Computed values

Crystal & Case & Theory & Remark & Result \\
\hline
amorphous In-Zn oxide (In:Zn = 2:1) & O atom (bonded to 3 In and 1 Zn; 3.60 Å from the defect) at interstitial H (charge -1; as H on metal; nearest metals Zn at 1.7 Å, In at 1.9 Å, Zn at 2.8 Å, Zn at 3.0 Å and Zn at 3.4 Å) & HSE06 on r²SCAN geometries & such values missed their lab check; a learned potential made the glass; usually not the lowest form at this charge; includes a lasting rearrangement of the glass & quadrupole coupling C_Q of ¹⁷O 3.21 MHz \\
amorphous gallium zinc oxide with an atomic Ga:Zn ratio of 1:1 & O atom (bonded to 2 Ga and 1 Zn; 3.60 Å from the defect) at interstitial H (charge +1; as a hydroxyl; nearest metals Zn at 2.5 Å, Ga at 2.5 Å, Zn at 2.5 Å, Zn at 2.6 Å and Ga at 2.8 Å) & r2SCAN meta-GGA & such values missed their lab check; a learned potential made the glass; includes a lasting rearrangement of the glass & quadrupole coupling C_Q of ¹⁷O -5.63 MHz; field-gradient asymmetry η 0.33 \\
amorphous indium gallium oxide with an atomic In:Ga ratio of 2:1 & O atom (bonded to 3 In and 1 Ga; 2.51 Å from the defect) at interstitial H (charge -1; as a hydroxyl; nearest metals In at 2.4 Å, In at 2.5 Å, In at 2.5 Å, In at 2.6 Å and Ga at 3.0 Å) & HSE06 on r²SCAN geometries & such values missed their lab check; a learned potential made the glass; metals trap two of the electrons, and in HSE06 such forms are almost never as stable as charge +1; includes a lasting rearrangement of the glass & quadrupole coupling C_Q of ¹⁷O -2.78 MHz \\
amorphous indium gallium zinc oxide with an atomic ratio of In:Ga:Zn = 1:2:1 & O atom (bonded to 3 In and 1 Ga at 1.97 to 2.27 Å), melt-quench model no. 8, without defects & r²SCAN with semicore states & such values missed their lab check; a learned potential made the glass & quadrupole coupling C_Q of ¹⁷O -2.28 MHz \\
amorphous InGaZnO4 of low density (5.53 g/cm³) & O atom (bonded to 1 Ga and 2 Zn; to 1 Ga and 3 Zn without the defect; 3.27 Å from the defect) at interstitial H (charge +1; as a hydroxyl; nearest metals Zn at 2.4 Å, Ga at 2.7 Å, Zn at 2.8 Å, Ga at 2.8 Å and Zn at 2.9 Å) & HSE06 on r²SCAN geometries & such values missed their lab check; a learned potential made the glass & quadrupole coupling C_Q of ¹⁷O 3.98 MHz \\
amorphous indium gallium zinc oxide with an atomic ratio of In:Ga:Zn = 2:1:2 & O atom (bonded to 2 In and 1 Zn; 1.71 Å from the defect) at interstitial H (charge -1; as a hydroxyl; nearest metals Zn at 2.5 Å, In at 2.7 Å, In at 2.8 Å, In at 3.0 Å and Zn at 3.1 Å) & LAK on r²SCAN geometries & such values missed their lab check; a learned potential made the glass; metals trap two of the electrons, and in HSE06 such forms are almost never as stable as charge +1; includes a lasting rearrangement of the glass & quadrupole coupling C_Q of ¹⁷O 4.04 MHz \\
amorphous indium gallium zinc oxide with an atomic ratio of In:Ga:Zn = 2:3:1 & O atom (bonded to 2 In and 1 Zn; 3.97 Å from the defect) at an O vacancy holding two H (charge +2; as one H on metal and a hydroxyl; the missing O was bonded to 1 In and 2 Ga; nearest metals Ga at 1.9 Å, In at 1.9 Å, Ga at 3.1 Å, Ga at 3.2 Å and Ga at 3.6 Å) & LAK on r²SCAN geometries & such values missed their lab check; a learned potential made the glass; includes a lasting rearrangement of the glass & quadrupole coupling C_Q of ¹⁷O 4.43 MHz \\
Ga2O3 in the amorphous state & O atom (bonded to 3 Ga; 3.33 Å from the defect) at interstitial H (charge -1; as a hydroxyl; nearest metals Ga at 2.5 Å, Ga at 2.6 Å, Ga at 2.9 Å, Ga at 3.2 Å and Ga at 3.2 Å) & LAK on r²SCAN geometries & such values missed their lab check; a learned potential made the glass; it may ionize in a larger cell; metals trap two of the electrons & quadrupole coupling C_Q of ¹⁷O 4.83 MHz \\
amorphous indium gallium zinc oxide with an atomic ratio of In:Ga:Zn = 3:1:2 & O atom (bonded to 3 In and 1 Zn; to 2 In and 2 Zn without the defect; 2.78 Å from the defect) at two interstitial H from a split H2 (charge 0; as one H on metal and a hydroxyl; the metals nearest to either H are Zn at 1.6 Å, Zn at 1.9 Å, Ga at 2.3 Å, Zn at 2.5 Å and In at 2.7 Å) & LAK on r²SCAN geometries & such values missed their lab check; a learned potential made the glass; includes a lasting rearrangement of the glass; the sign means little, as η is near 1 & quadrupole coupling C_Q of ¹⁷O 1.63 MHz \\
amorphous indium gallium zinc oxide with an atomic ratio of In:Ga:Zn = 1:3:6 & O atom (bonded to 2 Ga and 1 Zn; 3.44 Å from the defect) at an O vacancy holding one H (charge -1; as H on metal; the missing O was bonded to 1 Ga and 3 Zn; nearest metals Ga at 1.8 Å, Zn at 2.0 Å, Zn at 2.0 Å, Zn at 2.6 Å and In at 3.3 Å) & HSE06 on r²SCAN geometries & such values missed their lab check; a learned potential made the glass; it may ionize in a larger cell; metals trap two of the electrons, and in HSE06 such forms are almost never as stable as charge +1 & quadrupole coupling C_Q of ¹⁷O 4.85 MHz \\
amorphous gallium zinc oxide with an atomic Ga:Zn ratio of 1:2 & O atom (bonded to 2 Ga and 1 Zn; 3.69 Å from the defect) at interstitial H (charge -1; as a hydroxyl; nearest metals Ga at 2.3 Å, Ga at 2.5 Å, Ga at 2.5 Å, Zn at 3.0 Å and Zn at 3.5 Å) & LAK on r²SCAN geometries & such values missed their lab check; a learned potential made the glass; metals trap two of the electrons, and in HSE06 such forms are almost never as stable as charge +1 & quadrupole coupling C_Q of ¹⁷O 5.48 MHz \\
amorphous indium gallium oxide with an atomic In:Ga ratio of 1:2 & O atom (bonded to 1 In and 3 Ga; 3.11 Å from the defect) at interstitial H (charge +1; as a hydroxyl; nearest metals In at 2.5 Å, In at 2.5 Å, In at 2.7 Å, Ga at 2.7 Å and Ga at 2.7 Å) & HSE06 on r²SCAN geometries & such values missed their lab check; a learned potential made the glass & quadrupole coupling C_Q of ¹⁷O -2.22 MHz \\
amorphous indium gallium oxide with an atomic In:Ga ratio of 1:5 & O atom (bonded to 2 In and 1 Ga at 1.82 to 2.35 Å), melt-quench model no. 8, without defects & r²SCAN with semicore states & such values missed their lab check; a learned potential made the glass & quadrupole coupling C_Q of ¹⁷O 4.32 MHz \\
amorphous In-Ga-Zn oxide (In:Ga:Zn = 2:1:3) & O atom (bonded to 1 In and 2 Zn; 3.26 Å from the defect) at an O vacancy holding one H (charge +1; as H on metal; the missing O was bonded to 1 Ga and 2 Zn; nearest metals Ga at 1.8 Å, Zn at 1.9 Å, Zn at 2.1 Å, Zn at 2.9 Å and Ga at 3.3 Å) & r2SCAN meta-GGA & such values missed their lab check; a learned potential made the glass & quadrupole coupling C_Q of ¹⁷O 5.68 MHz; field-gradient asymmetry η 0.62 \\
amorphous indium zinc oxide with an atomic In:Zn ratio of 1:3 & O atom (bonded to 1 In and 3 Zn at 2.01 to 2.10 Å), melt-quench model no. 6, without defects & r²SCAN with semicore states & such values missed their lab check; a learned potential made the glass; the sign means little, as η is near 1 & quadrupole coupling C_Q of ¹⁷O 2.23 MHz \\
amorphous indium gallium zinc oxide with an atomic ratio of In:Ga:Zn = 5:1:6 & O atom (bonded to 1 Ga and 2 Zn at 1.80 to 1.96 Å), melt-quench model no. 7, without defects & LAK on r²SCAN geometries & such values missed their lab check; a learned potential made the glass & quadrupole coupling C_Q of ¹⁷O 2.34 MHz \\